DFT results

PBE run on Hg2SSe (P3m1), neutral O interstitial, under -0.75% of biaxial strain in the (0001) plane, 36-atom cell finished: max. displacement of host atoms = 0.744 angstrom
PBE run on Nb2CrB2 (No. 127), neutral interstitial N atom, 30-atom cell finished: max. displacement of host atoms = 0.213 angstrom
r2SCAN run on InGa4N5 (No. 82), neutral Ga self-interstitial, 30-atom cell finished: max. displacement of host atoms = 1.185 angstrom
PBEsol run on Pb2TiSnO6 (I4mm), neutral Sn interstitial, 30-atom cell finished: max. displacement of host atoms = 0.987 angstrom
r2SCAN run on CsCl-type LiHg (No. 221), neutral interstitial H atom, 32-atom cell finished: max. displacement of host atoms = 0.310 angstrom
PBEsol run on tetragonal BaTiO3 (P4mm), neutral O interstitial, 30-atom cell finished: max. displacement of host atoms = 0.744 angstrom
r2SCAN run on hexagonal La2O3 (No. 164), neutral interstitial F atom, 30-atom cell finished: max. displacement of host atoms = 0.152 angstrom
r2SCAN+D3(BJ) run on Mo2S3Te (No. 156), neutral S self-interstitial, 24-atom cell finished: max. displacement of host atoms = 1.314 angstrom
r2SCAN+D3(BJ) run on NbWMo2S8 (No. 25), neutral interstitial Li atom, 24-atom cell (remark: doubtful: the cells may differ in a second way, such as a distortion that only some of them made, so their differences needn't come from the stated change) finished: max. displacement of host atoms = 0.964 angstrom
PBE+D3(BJ) run on HfZrS3Se (No. 156), neutral Se self-interstitial, 24-atom cell finished: max. displacement of host atoms = 1.303 angstrom
PBEsol run on CSi2 (P3m1), neutral O interstitial, 24-atom cell (remark: doubtful: the cells may differ in a second way, such as a distortion that only some of them made, so their differences needn't come from the stated change) finished: max. displacement of host atoms = 1.200 angstrom
r2SCAN run on FeB-type HfSi (Pnma), neutral Hf interstitial, 32-atom cell finished: max. displacement of host atoms = 2.353 angstrom
rev-vdW-DF2 run on TaWSe2Te2 (No. 156), neutral Ta self-interstitial, 24-atom cell finished: max. displacement of host atoms = 1.915 angstrom
r2SCAN run on β-MoB2, neutral interstitial N atom, 24-atom cell finished: max. displacement of host atoms = 0.358 angstrom
PBEsol run on Na2Au (No. 140), neutral interstitial C atom, 24-atom cell finished: max. displacement of host atoms = 0.417 angstrom
PBE run on SnGe3O8 (No. 65), neutral interstitial H atom, 24-atom cell finished: max. displacement of host atoms = 0.292 angstrom